{"formula": "ZrNbGe2Sb2", "sg": "P4mm", "case": "neutral Nb-on-Zr antisite, 24-atom cell, from the pure elements", "xc": "HSE06", "remark": "doubtful: it includes the strain energy of another functional's geometry", "formation energy [eV]": 0.91}
{"formula": "YbCu4Cd", "sg": "F-43m", "case": "neutral Cd vacancy, 24-atom cell, from the pure elements", "xc": "PBEsol", "formation energy [eV]": 1.54}
{"formula": "Ca4MgSe5", "sg": "R-3m", "case": "neutral Mg-on-Ca antisite (site 2 of 2), 30-atom cell, from the pure elements", "xc": "r2SCAN+D3(BJ)", "formation energy [eV]": 1.94}
{"formula": "monoclinic Sc4In2AlN7", "sg": "C2/m, monoclinic", "case": "neutral Va_N center (next to 2 Al, 2 In and 2 Sc), 42-atom host supercell, chemical potentials taken from the elemental phases", "xc": "r2SCAN", "formation energy [eV]": 2.85}
{"formula": "tetragonal BaCuGa3", "sg": "I4mm, tetragonal", "case": "neutral Va_Cu center, 25-atom host supercell, chemical potentials taken from the elemental phases", "xc": "MACE-MPA-0 (machine-learned potential)", "formation energy [eV]": 0.75}
{"formula": "monoclinic YScIn2N4", "sg": "C2/m, monoclinic", "case": "neutral Cu_i center, 32-atom host supercell, chemical potentials taken from the elemental phases", "xc": "optB88-vdW", "remark": "doubtful: it includes the strain energy of another functional's geometry", "formation energy [eV]": 4.72}
{"formula": "rhombohedral ordered In1.5Ga1.5Se4", "sg": "R-3m, rhombohedral", "case": "neutral Va_Ga center (6-fold site), 28-atom host supercell, chemical potentials taken from the elemental phases", "xc": "MACE-MPA-0 (machine-learned potential)", "formation energy [eV]": 0.23}
{"formula": "orthorhombic Ti5Ta2Nb", "sg": "Fmm2, orthorhombic", "case": "neutral Va_Ti center (site 1 of 3), 32-atom host supercell, chemical potentials taken from the elemental phases", "xc": "HSE06", "remark": "doubtful: it includes the strain energy of another functional's geometry", "formation energy [eV]": 2.56}
{"formula": "rhombohedral Zn3Al2O6", "sg": "R3m, rhombohedral", "case": "neutral Al_i center, 44-atom host supercell, chemical potentials taken from the elemental phases", "xc": "r2SCAN+rVV10", "remark": "doubtful: it includes the strain energy of another functional's geometry", "formation energy [eV]": 4.12}
{"formula": "BaMgS2O8", "sg": "R-3", "case": "neutral S vacancy, 48-atom cell, from the pure elements", "xc": "PBEsol", "formation energy [eV]": 13.97}
{"formula": "trigonal InAuNiSn", "sg": "P3m1, trigonal", "case": "neutral Sn_i center, 36-atom host supercell, chemical potentials taken from the elemental phases", "xc": "r2SCAN", "formation energy [eV]": 1.21}
{"formula": "trigonal AgSbTe2 (silver antimony ditelluride)", "sg": "P-3m1, trigonal", "case": "neutral Ag_Sb center (site 1 of 2), 36-atom host supercell, chemical potentials taken from the elemental phases", "xc": "LDA", "remark": "doubtful: it includes the strain energy of another functional's geometry", "formation energy [eV]": -0.01}